Simulation summary

formula	symmetry	system	theory	remark	substitution energy [eV]
CuZn2AlTe4	I-42m	Pb_Al, substituted fraction x = 1/5	SOGGA	doubtful: it includes the strain energy of another functional's geometry	1.36
Mg3RhAg2	P4/mmm	Mn_Mg (13-fold site), substituted fraction x = 1/12	DFT (r2SCAN)	-	0.30
Ti3TaC	C2/m	P_C, substituted fraction x = 1/6	PET-MAD-S 1.6 (machine-learned potential)	-	0.69
As2Se3	C2/m	Nb_As (3-fold site), substituted fraction x = 1/12	PET-OMat-S (machine-learned potential)	doubtful: it includes the strain energy of another functional's geometry	-0.75
ZrNbMn2	Fm-3m	Ta_Nb, substituted fraction x = 1/8	PET-OMat-S (machine-learned potential)	-	-0.23
zircon-type ScVO4	I4_1/amd	Ta_Sc, substituted fraction x = 1/6	DFT (r2SCAN)	-	3.31
orthorhombic PtSi	Pnma	Nb substituting for Si, 1 in 16	SOGGA	doubtful: it includes the strain energy of another functional's geometry	2.02
Ti3AlC	R-3m	Pb_Ti, substituted fraction x = 1/21	hybrid DFT (HSE06)	-	5.20
TiCoAl	I4mm	Zr substituting for Ti, 1 in 9	DFT-LDA	doubtful: it includes the strain energy of another functional's geometry	0.34
In3Ga3AlSb7	Cm	Sn_In (site 2 of 3), substituted fraction x = 1/9	DFT (r2SCAN)	doubtful: the k-mesh, or the interpolation on it, may be too coarse	0.86
In2S3	R-3c	Cu substituting for In, 1 in 12	vdW-DF2	doubtful: it includes the strain energy of another functional's geometry	2.18
SnSi4C5	Cm	N_C (site 2 of 5), substituted fraction x = 1/15	DFT (PBEsol)	-	-0.63
Cs3NaPb4	P2_1/m	Sb_Pb (5-fold site), substituted fraction x = 1/16	DFT-LDA	doubtful: it includes the strain energy of another functional's geometry	-0.22
Zr3PdAl3Ge2	P31m	Si_Ge, substituted fraction x = 1/6	MS2	doubtful: it includes the strain energy of another functional's geometry	0.03
Mg3Ga2Si3N8	P-4	Sn_Ga (site 1 of 2), substituted fraction x = 1/4	hybrid DFT (HSE06)	doubtful: it includes the strain energy of another functional's geometry	3.69
Cu2HgSnS3Se	Cm	Cl_Se, substituted fraction x = 1/4	DFT (PBEsol)	doubtful: it includes the strain energy of another functional's geometry	-0.09
C15 NbCr2	Fd-3m	Ag substituting for Nb, 1 in 8	DFT-LDA	doubtful: it includes the strain energy of another functional's geometry	1.32
MgInAlTe4	I-4	Ga_In, substituted fraction x = 1/5	DFT (PBEsol)	-	0.02
cubic double perovskite Ba2CaReO6	-	Rb_Ba, substituted fraction x = 1/8	vdW-DF-cx	doubtful: it includes the strain energy of another functional's geometry	2.13
TaNb2MoCo8	P-4m2	Hf_Nb, substituted fraction x = 1/4	MACE-MPA-0 (machine-learned potential)	-	-0.57
MgPbF6	R-3	Sn substituting for Pb, 1 in 4	DFT (r2SCAN)	-	-3.25
wolframite-type GaTaO4	P2/c	Gd substituting for Ta, 1 in 4	MACE-MPA-0 (machine-learned potential)	-	3.58
Ba3RhC3N3	P63/m	B substituting for C, 1 in 12	DFT (PBEsol)	doubtful	-0.26
MoN	P63/mmc	Sr substituting for Mo (site 1 of 2), 1 in 16	vdW-DF-cx	doubtful: it includes the strain energy of another functional's geometry	1.66